Computed values

YAgMgTe<sub>3</sub> in P2<sub>1</sub>/m by r2SCAN+rVV10 → elastic modulus c<sub>44</sub> 18.9 GPa, elastic modulus c<sub>55</sub> 22.0 GPa, elastic modulus c<sub>66</sub> 30.8 GPa, elastic modulus c<sub>15</sub> -4.7 GPa, elastic modulus c<sub>25</sub> -2.6 GPa, elastic modulus c<sub>35</sub> -9.2 GPa
ZrPtZn in Cmcm by DFT-r2SCAN → elastic modulus c<sub>11</sub> 231 GPa, elastic modulus c<sub>12</sub> 144 GPa, elastic modulus c<sub>13</sub> 111 GPa, elastic modulus c<sub>22</sub> 201 GPa, elastic modulus c<sub>23</sub> 139 GPa, elastic modulus c<sub>33</sub> 243 GPa
Ni<sub>2</sub>Mn<sub>3</sub>W(PO<sub>4</sub>)<sub>6</sub> in P1 by r2SCAN+U → elastic modulus c<sub>24</sub> -2.3 GPa, elastic modulus c<sub>25</sub> -9.6 GPa, elastic modulus c<sub>26</sub> -22.6 GPa, elastic modulus c<sub>34</sub> -14.6 GPa, elastic modulus c<sub>35</sub> -17.5 GPa, elastic modulus c<sub>36</sub> -6.5 GPa
Ca2ScSbO6 in C2/m by DFT-r2SCAN → elastic modulus c<sub>11</sub> 288 GPa, elastic modulus c<sub>12</sub> 82.7 GPa, elastic modulus c<sub>13</sub> 121 GPa, elastic modulus c<sub>22</sub> 290 GPa, elastic modulus c<sub>23</sub> 104 GPa, elastic modulus c<sub>33</sub> 296 GPa